1. amorphous SiO2 of ordinary density, built by bond switching, one He atom, at one cell's bottleneck, in a ring of 11 Si and 11 O atoms, centred 2.53 Å from the nearest atom of the undisturbed glass, closest contact He to O 2.57 Å: rev-vdW-DF2 on r2SCAN+rVV10 geometries (remark: the same calculation in r2SCAN+rVV10 missed its lab check on average over such films; the glass is a bond-switching model) permeation energy barrier ΔE_perm (top of the easiest pathway through the glass, with the free gas as zero) 0.05 eV, bottleneck energy of the easiest diffusion path through the glass, relative to the most stable site 0.10 eV
2. orthorhombic Hf1 P2 (Pnma), structure optimized with r2SCAN, axes chosen so that c > a > b: LAK specific Sharvin conductance, (111) plane 0.127 ×10¹⁵ S/m²
3. gaseous ReOBr, name: bromooxorhenium: ωB97M-V without VV10//ωB97X-D3(BJ) (remark: not checked against measurements) orientationally averaged static electronic polarizability 10.3 Å³
4. CH3NCH on Si-terminated Mo5Si3(110): rev-vdW-DF2 (remark: this method missed its lab check) energy of formation from CH4(g), NH3(g) and H2(g) 1.48 eV
5. (100) face of bare copper, ordered monolayer of the thiol C2H6S (R-SH → RS* + ½ H2, R = ethyl): BEEF-vdW on rev-vdW-DF2 geometries (remark: this kind of calculation missed its lab check; without the metal adatoms that real thiolates bind) packing density with the lowest energy per molecule among 3.94, 4.51 and 5.26 4.51 molecules/nm²
6. H2O impurity (one molecule, intact or as two OH) in amorphous 2:3:1 In-Ga-Zn oxide, at a site beside a void where it rests at charge 0 as two hydroxyls, with O bonded to Ga at 1.85 Å, Ga at 2.09 Å, and O bonded to Ga at 1.91 Å, Zn at 2.09 Å, Fermi level at the conduction band minimum, against water vapour: DFT-r2SCAN (remark: a learned potential made the glass; not checked against measurements, and a related check on crystals missed; without dispersion; one site in one model) formation energy at charge 0 -0.91 eV
7. H/InP(110) with 5.4 H atoms nm⁻² adsorbed on the originally clean surface, lateral cell area of 1.47 nm²: r2SCAN+rVV10 mean net atomic charge (Bader) before modification, surface In that gains 1 added H neighbours 0.87 e, avg. Bader partial charge, surface In carrying 1 added H, after modification 1.00 e, dbb(In–P), mean over intact back bonds, before modification, surface In bonded to 1 added H 2.512 Å, mean interatomic distance along intact In–P back bonds in the modified surface, for surface In binding 1 added H 2.565 Å
8. cubic InAs (F-43m), antimony replacing indium (Sb_In), charge state +2, free-carrier scattering neglected, defect concentration 1 × 10²⁰ cm⁻³, T = 300 K, RTA: HSE06 (partly with r2SCAN force constants) + T-matrix and Boltzmann transport (remark: the same calculation in r2SCAN missed its lab check on dopants that give free carriers; the defect's scattering is probably a little low) phonon frequency at 50% cumulative lattice thermal conductivity 1.0 THz, cutoff phonon mean free path for 50% accumulation of κ_lat 500 nm
9. polar Pca2₁ phase of Hf0.5Zr0.5O2 with 6.25 cat.% Sc and compensating vacancies on 1.56% of O sites, (111) epitaxial film, 0% biaxial strain, alloy modeled by one Hf15Zr15Sc2O63 SQS: DFT-PBEsol (remark: not checked against measurements) a-axis length 5.229 Å, unit-cell dimension along the b axis 5.031 Å, cell length c 5.075 Å
10. otherwise H-passivated Si(001)-(2×1) surface, band of the rock of GeH3 bonded to Ge (mixed with the rock of GeH3 bonded to Si; 2 modes per cell) at the reacting site after the step Ge2H6(g) → GeH3* + GeH3* (at neighbouring atoms of two dimers in one row (bare Si and bare Ge)), lateral cell size 2.4 nm²: r2SCAN+rVV10 (remark: not checked against measurements; this method's intensities are noisy on Si and Ge, and weak ones by twofold or more; the product may have lower forms) surface-normal component of the infrared intensity per cell 2.9 km/mol
11. gaseous [InI3]2, name: indium triiodide dimer: r2SCAN-D4//ωB97X-D3(BJ) (remark: not checked against measurements) vertical IE 8.45 eV, adiabatic ionization energy (AIE) including structural rearrangement of the cation 8.29 eV, EA (adiabatic) 2.85 eV
12. HF on the Co(0001) surface covered by one monolayer of H occupying fcc threefold hollows, undissociated, 1.19 molecules/nm²: r2SCAN+rVV10 E_def,surf 0.00 eV, energy cost of distorting the adsorbate from its free geometry to its adsorbed geometry 0.01 eV, ΔE_int of the deformed adsorbate and slab -0.16 eV, E_ads,nl (nonlocal dispersion part of the adsorption energy) -0.06 eV, ΔZPE_ads 0.01 eV, highest harmonic vibrational frequency of the adsorbate 3929 cm^-1
13. electron-induced heterolytic cleavage RhBr(CO)2 → Rh(CO)2⁺ + Br⁻ in the gas phase: PBE0-D3(BJ)//ωB97X-D3(BJ) (remark: not checked against measurements; a ground state's spin is unsure) thermodynamic threshold energy at 0 K 7.79 eV
14. cubic Al1 Mg3 Pt2 (Fd-3m), after r2SCAN structural relaxation: HSE06 + Boltzmann transport with a constant mean free path (remark: not checked against measurements) relative resistivity change in a transverse magnetic field (orbital effect, averaged over three axes, B times mean free path of 100 T nm) 4.6 %, relative resistivity change in a transverse magnetic field (orbital effect, averaged over three axes, B times mean free path of 1000 T nm) 77 %, orbital contribution to the longitudinal magnetoresistance at Bλ = 100 T nm, averaged over x, y and z 1.9 %, orbital contribution to the longitudinal magnetoresistance at Bλ = 1000 T nm, averaged over x, y and z 21 %
15. N at the (10-13)[1-210] symmetric tilt grain boundary in hcp Ru, interstitial, 4.5 solute atoms per nm²: r2SCAN + Landauer transport (remark: this method missed its lab check on pure metals' clean boundaries; may not be converged) segregation-induced change in GB specific resistance 0.133 fΩ m², resistance-area product 0.452 fΩ m², ⟨R⟩, average electron reflection probability 44.3 %, G/A (Landauer) 0.9809 ×10¹⁵ S/m²
16. gas-phase reaction SiCl3(CH2CH2CH3) + Si(CH3)(OSiH3)3 → SiCl2(CH3)(CH2CH2CH3) + SiCl(OSiH3)3, second reactant: a molecular model of a methyl; surface modeled: a low-k organosilicate: ωB97M-V//ωB97X-D3(BJ) κ_Eckart (highest TS, 100 °C) 1, κ_Eckart (highest TS, 200 °C) 1, κ_Eckart (highest TS, 300 °C) 1, κ_Eckart (highest TS, 400 °C) 1
17. Ti_4 on clean β-Mo2N(001): DFT-PBEsol (remark: the same calculation in r2SCAN+rVV10 missed its lab check; reactions weren't searched for, so a lower one may exist) energy of a surface-bond-breaking form relative to the ground-state intact form -0.60 eV
18. an N vacancy with added 2 F near the interface of Si3N4 on Si(001), 0.1 Å into the Si from interface 1: DFT-HSE06 (remark: one site in one model; not checked against measurements) passivation reaction energy ΔEr (products minus reactants, F2 molecules as the atom reservoir, EF at mid-gap of Si) -9.35 eV, passivation reaction energy (negative if exothermic) from 2 HF, releasing H2 (Fermi level at mid-gap of Si) -3.54 eV
19. WCl5 adsorbed on hydroxylated monoclinic HfO2(-111), with 2.3 terminal OH and 2.3 bridging OH per nm², coverage 0.76 per nm², intact: rev-vdW-DF2//r2SCAN+rVV10 (remark: not checked against measurements; at best metastable, as a reacted form is lower in r2SCAN+rVV10; a bond of the surface opens) adsorption energy, negative when adsorption is favourable -2.70 eV
20. (-111)-oriented monoclinic ZrO2 with a hydroxylated surface holding 2.3 terminal OH, 2.3 bridged OH and 2.3 H2O per square nanometre, surface O atom (bonded to 4 Zr; 3.2 Å below the surface's top heavy atom; one of 6 alike): r2SCAN+rVV10 O-Zr bond length (min) 2.13 Å, longest O-Zr bond distance 2.22 Å
21. W_Ir in a-Ir45Ta55, site average: PBEsol on r2SCAN geometries (remark: not checked against measurements; a learned potential made the glass; only 2 sites gave a value) energy of substitution with W and Ir chemical potentials taken from the bulk elements 1.25 eV
22. fully strained (unrelaxed in-plane) epitaxial Mo layer on Pd(100), 3 ML: r2SCAN+rVV10 (remark: the slab's magnetism may be an artefact) WF 4.55 eV, nearest-neighbor distance from the first layer to substrate Pd 2.71 Å, average Bader charge of the first-layer atoms 0.36 e, magnitude of the topmost atomic layer's Hirshfeld magnetic moment per atom (spin only) 0.01 μ_B, d-band centre of the outermost atomic layer, referenced to the Fermi energy -0.17 eV
23. tetragonal Al3 Ti1 (I4/mmm), O bound to the Al vacancy, lowest in energy of the symmetry-distinct Al sites, O coordination: 2 Al + 2 Ti: DFT-r2SCAN O Bader charge -1.64 e, oxygen atomic volume V from Bader partitioning 12.8 Å³
24. N_O defect in a-In-Ga-Zn-O with a cation ratio of In:Ga:Zn = 5:1:6, O site initially coordinated by four In (1.99, 2.19, 2.20, 2.24 Å), Fermi level at the CBM, chemical potentials from ½N2 and ½O2: DFT-r2SCAN (remark: a learned potential made the glass; not checked against measurements, and a related check on crystals missed; one site in one model) formation energy at charge +1 5.25 eV, formation energy at charge -1 3.69 eV